Simulation summary

formula; symmetry; case; functional; remark; result
LiPt4Au2Cd; Pmmm; (001) in-plane biaxial strain of -1.2%; WC; -; N(E) within ~0.2 eV of EF 0.494 states/eV per atom
LiBaBi; P-62m; +2% uniaxial strain along [0001], other dimensions held; SevenNet-0 (machine-learned potential); -; lowest optical-branch frequency at the BZ center (negative for an imaginary mode) 27.63 1/cm
W3MoO12; I4mm; [110] axis strained uniaxially by -2.4%; r²SCAN; doubtful; mh* (harmonic average over directions) 1.581 mₑ
RbKCuBr4; I-4m2; -; HSE06; -; magnetic moment per atom 0.14 Bohr magnetons per atom
Sr2ScNbO6; I4/m; [100] axis strained uniaxially by +3%; r²SCAN; -; "strain energy per atom 7.603 meV/atom; σ_uniaxial (tensile > 0) 6.372 GPa"
kesterite Cu2ZnGeTe4; -; -; PBEsol; -; cell volume per atom 26.6 A^3/atom
zinc-blende HgSe; -; +1.5% (001) biaxial strain, out-of-plane dimension fixed; PBEsol; -; "strain energy per atom 4.113 meV/atom; mean in-plane stress (negative in compression) 1.500 GPa"
Co2PdMn; P2_1/m; -; MACE-MPA-0 (machine-learned potential); -; bulk modulus 123 GPa
ErTaC2; R-3m; -; PBE+U; -; computed Eg 0.00 eV
Pt7Rh; P4/mmm; -; SCAN; -; N(E) within ~0.2 eV of EF 0.939 states/eV per atom
K3Na2Cl5; Immm; [010] axis strained uniaxially by +1%; PBE; -; cell volume per atom 29.1 A^3/atom
CoPt2Fe; Pmmm; -; PBE; -; "volumetric mass density 15.22 g/cm^3; ⟨dNN⟩ 2.676 angstrom; a-axis length 2.710 angstrom; length of lattice vector b 3.739 angstrom; cell length c 5.438 angstrom; average distance from the Fe site to its 12 nearest neighbors 2.696 angstrom"
SrCaZr2O6; P4/mmm; -; PBE; doubtful; mh* (harmonic average over directions) 1.287 mₑ
hP12-WB2; P63/mmc; +1% biaxial strain in the (10-10) plane, other dimensions held; PBE; -; "N(E) within ~0.4 eV of EF 0.293 states/eV per atom; strain energy per atom 4.552 meV/atom; mean in-plane stress (negative in compression) 7.856 GPa"
SnSi5; P3m1; -; PBE; doubtful: the gap is so narrow that the bands may be crossed or inverted; computed Eg 0.09 eV
ScB12; Fm-3m; -; PBEsol; -; N(E) within ~0.4 eV of EF 0.080 states/eV per atom